{"formula": "gas-phase ion-pair formation e⁻ + LaH(vinyl)2 → LaH(vinyl)⁺ + C2H3⁻ + e⁻", "xc": "PBE0-D3(BJ)//ωB97X-D3(BJ)", "remark": "not checked against measurements", "thermochemical threshold at 0 K [eV]": 7.94}
{"formula": "dissociative electron ionisation of an isolated AsOF2 molecule giving neutral AsF2, O⁺ and 2 outgoing electrons", "xc": "r²SCAN-D4//ωB97X-D3(BJ)", "remark": "not checked against measurements", "thermochemical threshold at 0 K [eV]": 17.30}
{"formula": "gas-phase dissociative ionization e⁻ + Ru(CO)3(NCMe) → Ru(CO)2(NCMe) + CO⁺ + 2 e⁻", "case": "NCMe: acetonitrile", "xc": "B2GP-PLYP-D3(BJ)//ωB97X-D3(BJ)", "remark": "not checked against measurements", "thermochemical threshold at 0 K [eV]": 15.77}
{"formula": "the gas-phase dissociative electron attachment e⁻ + aniline → Ph + NH2⁻", "xc": "PBE0-D3(BJ)//ωB97X-D3(BJ)", "remark": "not checked against measurements", "thermochemical threshold at 0 K [eV]": 3.86}
{"formula": "gas-phase dissociative ionization e⁻ + RhCp(CO)(N2) → RhCp(CO) + N2⁺ + 2 e⁻", "xc": "PBE0-D3(BJ)//ωB97X-D3(BJ)", "remark": "not checked against measurements; a ground state's spin is unsure", "thermochemical threshold at 0 K [eV]": 16.89}
{"formula": "the gas-phase ion-pair formation e⁻ + C5F10O → CF3CFC(O)CF3⁻ + CF3⁺ + e⁻", "case": "parent molecule: perfluoro(3-methyl-2-butanone)", "xc": "ωB97M-V//ωB97X-D3(BJ)", "remark": "not checked against measurements", "thermochemical threshold at 0 K [eV]": 9.11}
{"formula": "the gas-phase ion-pair formation e⁻ + LuH3 → LuH2⁺ + H⁻ + e⁻", "xc": "PBE0-D3(BJ)//ωB97X-D3(BJ)", "remark": "not checked against measurements", "thermochemical threshold at 0 K [eV]": 8.79}
{"formula": "gas-phase dissociative electron attachment e⁻ + InMeF(dmp) → InMeF⁻ + dmp", "case": "dmp: 3-dimethylaminopropyl", "xc": "ωB97M-V//ωB97X-D3(BJ)", "remark": "not checked against measurements", "thermochemical threshold at 0 K [eV]": 1.47}
{"formula": "electron-impact ion-pair formation from gas-phase TeF5 giving TeF4⁺ and F⁻", "xc": "B2GP-PLYP-D3(BJ)//ωB97X-D3(BJ)", "remark": "not checked against measurements", "thermochemical threshold at 0 K [eV]": 10.52}
{"formula": "gas-phase ion-pair formation e⁻ + AlH(OEt) → AlH⁻ + OEt⁺ (rearranged) + e⁻", "xc": "PBE0-D3(BJ)//ωB97X-D3(BJ)", "remark": "not checked against measurements", "thermochemical threshold at 0 K [eV]": 9.44}
{"formula": "RuO⁻ formation through loss of neutral OH in DEA to gaseous RuO(OH)", "xc": "B2GP-PLYP-D3(BJ)//ωB97X-D3(BJ)", "remark": "not checked against measurements; a ground state's spin is unsure; spin-contaminated", "thermochemical threshold at 0 K [eV]": 2.67}
{"formula": "the gas-phase dissociative electron attachment e⁻ + ZrCl(NMe2) → Zr(NMe2)⁻ + Cl", "xc": "PBE0-D3(BJ)//ωB97X-D3(BJ)", "remark": "not checked against measurements; a ground state's spin is unsure", "thermochemical threshold at 0 K [eV]": 4.85}
{"formula": "the gas-phase ion-pair formation e⁻ + RhS2 → RhS⁺ + S⁻ + e⁻", "xc": "PBE0-D3(BJ)//ωB97X-D3(BJ)", "remark": "not checked against measurements; a ground state's spin is unsure; a species has a lower, rearranged form", "thermochemical threshold at 0 K [eV]": 9.40}
{"formula": "electron-impact ion-pair formation from gas-phase GeH2I2 giving GeHI2⁺ and H⁻", "xc": "ωB97M-V//ωB97X-D3(BJ)", "remark": "not checked against measurements", "thermochemical threshold at 0 K [eV]": 10.07}
{"formula": "gas-phase ion-pair formation e⁻ + GeHMeCl → GeHMe⁺ + Cl⁻ + e⁻", "xc": "r²SCAN-D4//ωB97X-D3(BJ)", "remark": "not checked against measurements", "thermochemical threshold at 0 K [eV]": 8.03}
{"formula": "EI fragmentation pathway AgH + e⁻ → Ag⁺ + H + 2e⁻ (gas phase)", "xc": "PBE0-D3(BJ)//ωB97X-D3(BJ)", "remark": "not checked against measurements", "thermochemical threshold at 0 K [eV]": 9.80}